At the r2SCAN meta-GGA level, regular Si–Si bond near the Si(001)/SiO₂ interface (1.6 Å into the Si from interface 2, at a site bonded to 1 O + 3 Si) (remark: one site in one model; shallow levels aren't counted) shows a stable charge across the gap of Si of 0.00 e.
According to r2SCAN meta-GGA, the Σ5 (310)[001] symmetric tilt grain boundary in diamond-cubic C has a shortest C-C distance of 1.50 Å.
According to RPBE-D3//r2SCAN+rVV10, NH3 adsorbed on aminated monoclinic HfO2(001), with 3.8 bridging NH2 and 3.8 bridging OH per nm² (coverage 0.95 per nm², intact) (remark: not checked against measurements; the surface is metastable, as it has a lower form) has an adsorption energy (negative if bound) of -0.76 eV.
At the optB88-vdW//rev-vdW-DF2 level, CH₃F_ad on N-term. ε-TaN(101̄1) (remark: the same calculation in rev-vdW-DF2 missed its lab check on binding energies) shows a harmonic free energy of adsorption at 10 Pa (200 °C) of 0.23 eV, a harmonic free energy of adsorption at 10 Pa (300 °C) of 0.44 eV and a harmonic free energy of adsorption at 10 Pa (400 °C) of 0.66 eV.
According to r2SCAN+rVV10, the tetragonal P42/nmc phase of HfO₂ with La (12.5% of cation sites) and Ce (6.25% of cation sites), charge-balanced by vacancies on 3.12% of the O sublattice (stress-free, one quasi-random Hf26La4Ce2O62 cell) (remark: the tetragonal cell is distorted, and is tetragonal only on average) has a density of 9.648 g/cm³.
According to transition-state theory on r2SCAN-D4//PBE0-D3(BJ), the gas-phase reaction Si(vinyl)Cl3 → SiHCl3 + C2H2 (remark: not checked against measurements) has a log10 of the high-pressure rate constant in s⁻¹ (200 °C) of -27.5, a log10 of the high-pressure rate constant in s⁻¹ (300 °C) of -20.4 and a log10 of the high-pressure rate constant in s⁻¹ (400 °C) of -15.3.
At the B2GP-PLYP-D3(BJ)//ωB97X-D3(BJ) level, the gas-phase dissociative electron attachment e⁻ + i-C3F7I → CF3CICF3⁻ + F (parent molecule: heptafluoro-2-iodopropane) (remark: not checked against measurements) shows a thermochemical threshold energy at 0 K of 1.52 eV.
According to r2SCAN with a full core hole, an O atom (neighbours Ga at 1.88 Å (which has 4 O), Ga at 2.02 Å (5 O), In at 2.15 Å (6 O), In at 2.40 Å (6 O); 2.6 Å from the defect) at an O vacancy (charge +2; the missing O was bonded to 2 Ga and 1 Zn; nearest metals Zn at 2.0 Å, Ga at 2.2 Å, Ga at 2.3 Å, Ga at 2.5 Å and Ga at 3.3 Å) in amorphous In-Ga-Zn oxide (In:Ga:Zn = 2:1:1) (1 eV broadening, energy scale calibrated to ZnO's measured peak) (remark: not checked against measurements; a learned potential made the glass) has a peak cross-section of the O K-edge absorption (1st of 4 peaks) of 1.00 Mb, a peak cross-section of the O K-edge absorption (2nd of 4 peaks) of 0.60 Mb, a peak cross-section of the O K-edge absorption (3rd of 4 peaks) of 0.80 Mb and a peak cross-section of the O K-edge absorption (4th of 4 peaks) of 0.42 Mb.
At the CCSD(T)//ωB97X-D3(BJ) level, the gas-phase dissociative ionization e⁻ + GaCl3(NH3) → GaCl3 + NH3⁺ + 2 e⁻ (remark: not checked against measurements) shows a thermochemical threshold energy at 0 K of 11.46 eV.
At the r2SCAN-D4//PBE0-D3(BJ) level, the gas-phase reaction SiH3OCH(CH3)2 → CH3CHCH2 + SiH3OH (remark: not checked against measurements) shows a reaction enthalpy at 298 K of 65.3 kJ/mol.
According to r2SCAN+rVV10, an unsupported (0001) slab of corundum-type α-Al₂O₃ (space group R3̄c) containing 8 cation layers (indexed on a 4.8 × 4.8 × 13.0 Å cell, with 1 × (3 O replaced by 2 N) on each face per 20 Å² cell) (remark: not checked against measurements; it may have no barrier to the lower form; only metastable; the k-mesh can miss a band edge) has an electron affinity (from the bulk band edge, face with the higher vacuum level) of 1.61 eV and an electron affinity (from the bulk band edge, face with the lower vacuum level) of 0.40 eV.
At the r2SCAN meta-GGA level, P substituting for C in 4H-SiC (4H polytype, quasi-cubic (k) C site, charge +1) shows a displacement of P from the lattice site of 0.03 Å.
According to r2SCAN on r2SCAN+rVV10 geometries, a surface Zr atom (bonded to 6 O; 1.4 Å below the surface's top heavy atom; one of 9 alike) of clean monoclinic ZrO₂(1̄11) surface has a Bader charge of Zr (ground state) of 2.62 e, a Bader charge of Zr (with the core hole, counting its charge) of 2.66 e and a range of the initial-state Zr 3d5/2 shifts over the like atoms (highest less lowest) of 0.35 eV.
According to transition-state theory on rev-vdW-DF2//r2SCAN+rVV10, MoO2Cl2 adsorbed on a full inhibitor layer of butylphosphonic acid (bound by BuPO3H2 → PC4H10O3* + ½ H2; 5.9 per nm²), less one molecule per cell, on Mo (110), bare (1.54 nm² cell, gas at 10 Pa) (remark: not checked against measurements; the adsorbed precursor has a lower state, perhaps behind a barrier; the adsorbed precursor is ionized, so this holds only at about one per cell; the reference layer relaxed to a lower form; with estimated vibrations) has a log10 of the equilibrium fractional coverage by the intact molecule, ignoring reactions (400 °C) of -6.2.
At the ωB97X-D3(BJ) level, gaseous FeH(CO) (name: carbonylhydridoiron) shows a Fe-H distance of 1.626 Å, a Fe-C distance of 1.844 Å and a C-Fe-H angle of 180 degrees.
According to B2GP-PLYP-D3(BJ)//ωB97X-D3(BJ), cleavage of the MoFCl₂–F bond in gas-phase MoF₂Cl₂ (remark: not checked against measurements) has a bond dissociation energy at 0 K of 4.61 eV.
At the scalar-relativistic r2SCAN level, a free pair of neutral titanium and barium atoms (lowest electronic state found, spin-unrestricted) shows an expectation value of S² (2.2 Å apart) of 6.09, an expectation value of S² (2.4 Å apart) of 6.11 and an expectation value of S² (2.6 Å apart) of 6.12.
At the LAK + Boltzmann transport with a constant relaxation time level, ScRhSi (No. 62) (r2SCAN structure, axes b < a < c) (remark: the same calculation in r2SCAN missed its lab check on Hall coefficients for a constant mean free path; the mean Hall coefficient's sign depends on the scattering that is assumed) shows an ordinary weak-field Hall coefficient at 295 K (negative if electron-like) (field along a) of 2.06 ×10⁻¹⁰ m³/C, an ordinary weak-field Hall coefficient at 295 K (negative if electron-like) (field along b) of 1.49 ×10⁻¹⁰ m³/C, an ordinary weak-field Hall coefficient at 295 K (negative if electron-like) (field along c) of -3.29 ×10⁻¹⁰ m³/C and an ordinary weak-field Hall coefficient at 295 K (negative if electron-like) (averaged over directions) of 0.085 ×10⁻¹⁰ m³/C.
At the r2SCAN on r2SCAN+rVV10 geometries level, a Ru atom (bonded to 4 O) of intact adsorbed RuO4 on TiN(111) covered by 2/3 ML O + 1/3 ML OH, both on the N sites that continue the bulk lattice (coverage 1.08 per nm²) (remark: an idealized termination; partly dissociated, with a bond stretched by over 18%; a bond of the surface opens) shows a Bader charge of Ru (ground state) of 1.50 e, a Bader charge of Ru (with the core hole, counting its charge) of 1.14 e and an adsorbate's gain of Bader electrons with the core hole (which overstates the charge transfer) of 1.04.
According to HSE06 on r2SCAN geometries, an O atom (bonded to 1 In and 3 Zn; 3.65 Å from the defect) at interstitial H (charge +1; as a hydroxyl; nearest metals Zn at 2.4 Å, Zn at 2.5 Å, Zn at 2.5 Å, Zn at 2.6 Å and Zn at 2.7 Å) in In-Zn-O in the amorphous phase (In:Zn at. ratio 1:5) (remark: such values missed their lab check; a learned potential made the glass; includes a lasting rearrangement of the glass) has a quadrupole coupling C_Q of ¹⁷O of -2.58 MHz.
According to rev-vdW-DF2, RhCl(CO)₂* + B* → Rh(CO)₂* + BCl* on Rh(111) has a Rh-Cl distance in the transition state (breaking bond) of 2.28 Å, a Cl-B distance in the transition state (forming bond) of 2.93 Å, a magnitude of the transition state's imaginary frequency (rigid slab) of 21 cm-1, a net Bader charge on the adsorbate in the transition state of -0.05 e and a zero-point correction to the forward barrier of 0.00 eV.
At the ωB97M-V/SMD//B3LYP-D4 level, the splitting of Si(OH)₃-OAs(OH)₂ (model cluster for arsenic-doped oxide) at its Si–O bond with H₃PO₄ as the etchant in aqueous medium (3 further explicit waters, etchant at 1 mol/L, associative path) (remark: this method missed its lab check; the change with temperature is unreliable) shows a Gibbs energy barrier at 80 °C (largest rise from the reactants or any minimum reached first) of 76.2 kJ/mol, a log10 of the Eyring rate per bond in s⁻¹ (80 °C, 1 mol/L of etchant) of 1.6, a Gibbs energy barrier at 160 °C (largest rise from the reactants or any minimum reached first) of 94.8 kJ/mol and a log10 of the Eyring rate per bond in s⁻¹ (160 °C, 1 mol/L of etchant) of 1.5.
At the r2SCAN on r2SCAN+rVV10 geometries level, reacted AlCl3 (split into AlCl (on Co) and 2 × Cl (on Co)) on bare Co(0001) (coverage 1.19 per nm²) (remark: other products may be lower) shows a work function with the adsorbate of 5.28 eV.
According to r2SCAN ΔSCF on HSE06 geometries, a Si atom (bonded to 4 O at 1.61 to 1.63 Å; 3.2 Å from the defect's centre; 2.4 Å into the amorphous SiO2 from the interface) at interstitial H (charge -1; at the interface) in a stack of SiO₂/Si₀.₇₅Ge₀.₂₅(110) strained to Si (remark: atoms' shifts narrowly missed their lab check; one small model of the interface; the frozen core made Si's shifts 12% too large in test molecules) has a core-level Si 2p binding-energy shift (relative to the same atom without the defect) of -0.49 eV.
At the HSE06 on r2SCAN geometries level, a Ga atom (with a share of the trapped electrons; neighbours O at 1.86, 1.88 and 2.12 Å; nearest metal Zn at 2.49 Å; 1.48 Å from the defect) at an O vacancy (charge 0; the missing O was bonded to 1 Ga and 2 Zn; nearest metals Zn at 1.4 Å, Ga at 1.5 Å, Zn at 2.2 Å, Ga at 3.2 Å and Ga at 3.5 Å) in Ga-Zn-O in the amorphous phase (Ga:Zn at. ratio 1:2) (remark: such values missed their lab check; a learned potential made the glass) shows a quadrupole coupling C_Q of ⁷¹Ga of 31.0 MHz and a field-gradient asymmetry η of 0.76.
At the r2SCAN+rVV10 level, bis(cyclopentadienyl)ruthenium adsorbed on AlN(0001), with NH2 on three in four of the top Al atoms and NH3 on the rest (1.00 nm² cell) (remark: the polar slab has an unscreened field) shows a change in the cell's dipole moment on adsorption (positive if its positive end points outward) of -0.10 e Å, a zero-point correction to the adsorption energy of 0.02 eV and a harmonic entropy of adsorption (250 °C, 1 bar) of -158 J/(mol K).
According to r2SCAN on r2SCAN+rVV10 geometries, a surface Si atom (bonded to 3 Si; 0.7 Å below the surface's top heavy atom; one of 4 alike) of clean Si(100)-p(2×2) with buckled dimers has a Bader charge of Si (ground state) of -0.29 e.
According to ωB97M(2)//PBE0-D3(BJ), the gas-phase reaction WCl5Br → WCl5 + Br (remark: spin-orbit coupling is treated only roughly) has a bond dissociation enthalpy at 298 K of 143.0 kJ/mol.
At the r2SCAN on r2SCAN+rVV10 geometries level, a Ta atom (in C8H24N4Ta; bonded to 4 N, and to 2 Si of the surface) of reacted Ta(NMe2)5 (split into C8H24N4Ta (on Si and Ti) and C2H6N (on Ti)) on bare (001) surface of C54-TiSi₂ (coverage 0.64 per nm²) (remark: the thin slab distorts; the surface is metastable, as it has a lower form; other products may be lower) shows a Bader charge of Ta (ground state) of 1.98 e, a Bader charge of Ta (with the core hole, counting its charge) of 1.44 e and an adsorbate's gain of Bader electrons with the core hole (which overstates the charge transfer) of 1.26.
According to HSE06 + Boltzmann transport with a constant mean free path, ZrGe₂ (No. 63) (r2SCAN structure, axes c < a < b) (remark: not checked against measurements) has a transverse orbital magnetoresistance Δρ/ρ (averaged over three axes, with field times mean free path at 100 T nm) of 3.0 %, a transverse orbital magnetoresistance Δρ/ρ (averaged over three axes, with field times mean free path at 1000 T nm) of 74 %, a longitudinal orbital magnetoresistance Δρ/ρ (averaged over three axes, with field times mean free path at 100 T nm) of 1.7 % and a longitudinal orbital magnetoresistance Δρ/ρ (averaged over three axes, with field times mean free path at 1000 T nm) of 38 %.
According to transition-state theory with Eckart tunneling on PBE0-D3(BJ)//ωB97X-D3(BJ), the gas-phase reaction C6H5NH2 + Si(CH3)(OSiH3)3 → CH4 + Si(OSiH3)3(NHC6H5) (second reactant: a molecular model of a methyl; surface modeled: a low-k organosilicate) (remark: not checked against measurements) has a log10 of the rate constant in cm³ molecule⁻¹ s⁻¹ (100 °C, high-pressure limit) of -43.3, a log10 of the rate constant in cm³ molecule⁻¹ s⁻¹ (200 °C, high-pressure limit) of -37.9, a log10 of the rate constant in cm³ molecule⁻¹ s⁻¹ (300 °C, high-pressure limit) of -34.2 and a log10 of the rate constant in cm³ molecule⁻¹ s⁻¹ (400 °C, high-pressure limit) of -31.6.
At the HSE06 on r2SCAN geometries level, an O atom (bonded to 2 Ga and 1 Zn; 3.42 Å from the defect) at interstitial H (charge -1; as a hydroxyl; nearest metals Zn at 2.4 Å, In at 2.7 Å, Ga at 2.7 Å, Zn at 2.7 Å and In at 2.8 Å) in amorphous In-Ga-Zn oxide (In:Ga:Zn = 1:3:2) (remark: such values missed their lab check; a learned potential made the glass; metals trap two of the electrons, and in HSE06 such forms are almost never as stable as charge +1; includes a lasting rearrangement of the glass) shows a quadrupole coupling C_Q of ¹⁷O of -5.61 MHz.